formula	symmetry	case	theory	remark	result
fully strained Si0.5Ge0.5 epilayer on (001)-oriented silicon	-	Si atom (bonded to 4 Si at 2.35 to 2.63 Å; 2.1 Å from the defect's centre; 1.0 Å into the Si0.5Ge0.5 from the interface) at a Si vacancy (charge -2; 2.1 Å into the Si0.5Ge0.5 from the interface) in a stack	PBEsol ΔSCF on HSE06 geometries	atoms' shifts narrowly missed their lab check; one small model of the interface; the frozen core made Si's shifts 12% too large in test molecules	E_B(Si 2p) − ⟨E_B⟩(Si 2p inside defect-free Si0.5Ge0.5) -0.66 eV; silicon 2p chemical shift excluding final-state screening, referred to the average photoemission line inside the Si0.5Ge0.5 without the defect -0.51 eV; core-hole relaxation part of the Si 2p chemical shift with respect to the mean line inside the defect-free Si0.5Ge0.5 -0.15 eV
SiO2/Si3N4 stack	-	Si atom (bonded to 3 O at 1.63 to 1.65 Å and 1 N at 1.71 Å; 0.0 Å from the defect's centre; 1.0 Å into the amorphous Si3N4 from the interface) at a regular Si atom (as a self-trapping site) (charge -2; 1.0 Å into the amorphous Si3N4 from the interface) in a stack	PBEsol ΔSCF on HSE06 geometries	atoms' shifts narrowly missed their lab check; one small model of the interface; a lower structure may be missing; the frozen core made Si's shifts 12% too large in test molecules	ΔBE(Si 2p) vs. the interior mean of defect-free amorphous Si3N4 -0.44 eV; ΔE_init(Si 2p) relative to the mean binding energy inside defect-free a-Si3N4 -0.90 eV; final-state shift ΔE_FS(Si 2p) vs. the mean line inside a-Si3N4 without the defect 0.46 eV
Si(111) with an overlayer of SiO2 (model 2)	-	Si atom (bonded to 3 O at 1.61 to 1.63 Å and 1 Si at 2.34 Å; 4.0 Å from the defect's centre; 0.6 Å into the amorphous SiO2 from the interface) at a Si dangling bond (backed by three O) (charge 0; spin moment 1 μB; 1.2 Å into the amorphous SiO2 from the interface) in a stack	r²SCAN ΔSCF on HSE06 geometries	atoms' shifts narrowly missed their lab check; one small model of the interface; the mean of any spin-split line; the frozen core made Si's shifts 12% too large in test molecules; includes this model's interface dipole	silicon 2p core-electron binding energy relative to its average inside the Si with the defect absent 2.64 eV
Si(001)/SiO2/ZrO2 stack	-	Si atom (bonded to 1 O at 1.65 Å and 3 Si at 2.38 to 2.49 Å; 1.3 Å from the defect's centre; 0.4 Å into the Si from the Si/SiO2 interface at the channel's upper face) at an O vacancy (charge 0; 0.1 Å into the amorphous SiO2 from the Si/SiO2 interface at the channel's upper face) in a stack	r²SCAN ΔSCF on HSE06 geometries	atoms' shifts narrowly missed their lab check; one small model of the interface; the frozen core made Si's shifts 12% too large in test molecules	Si 2p core-level shift relative to the same atom in the defect-free structure -0.65 eV
nitrided SiO2 on the (0001) and (000-1) faces of 4H-SiC	-	Si atom (bonded to 1 H at 1.48 Å and 3 C at 1.87 to 1.90 Å; bonded to the added H; 0.7 Å into the 4H-SiC from the interface at the Si face (0001) of 4H-SiC) at an O vacancy with added 2 H (charge 0; 1.3 Å into the amorphous SiO2 from the interface at the Si face (0001) of 4H-SiC) in a stack	r²SCAN ΔSCF on HSE06 geometries	atoms' shifts narrowly missed their lab check; one small model of the interface; the frozen core made Si's shifts 12% too large in test molecules	Si 2p core-level shift relative to the same atom in the defect-free structure -0.60 eV
a-SiO2-coated a-InGaZnO4	-	Si atom (bonded to 3 O at 1.58 to 1.69 Å and 1 Si at 2.39 Å; 1.4 Å from the defect's centre; 2.0 Å into the amorphous SiO2 from the interface) at an O vacancy (charge 0; 3.2 Å into the amorphous SiO2 from the interface) in a stack	r²SCAN ΔSCF on HSE06 geometries	atoms' shifts narrowly missed their lab check; one small model of the interface; the frozen core made Si's shifts 12% too large in test molecules	Si 2p core-level shift relative to the same atom in the defect-free structure -0.63 eV
h-BN	P6_3/mmc	pair made of a B antisite on the N site and a Si-for-B substitution, at the measured lattice, charge +1, atom: Si with 3 N at 1.70 to 1.92 Å and 1 B at 1.85 Å, part of the defect	PBEsol ΔSCF on r²SCAN geometries	such values missed their lab check; the frozen core may make Si's shifts 10 to 20% too large	Si 2p core-level shift with respect to Si_B in the +1 charge state -0.88 eV
HfO2/SiO2 on (001) Si0.75Ge0.25 coherently strained to silicon	-	Si atom (bonded to 1 F at 1.61 Å, 2 Ge at 2.34 to 2.35 Å and 1 Si at 2.42 Å; bonded to the added F; 0.7 Å into the Si0.75Ge0.25 from the Si0.75Ge0.25/SiO2 interface at the channel's lower face) at a Si dangling bond (backed by two Ge and one Si) with added F (charge 0; at the Si0.75Ge0.25/SiO2 interface at the channel's lower face) in a stack	r²SCAN ΔSCF on HSE06 geometries	atoms' shifts narrowly missed their lab check; one small model of the interface; the alloy is an ordered stand-in; the frozen core made Si's shifts 12% too large in test molecules	E_B(Si 2p) − ⟨E_B⟩(Si 2p inside defect-free Si0.75Ge0.25) 1.08 eV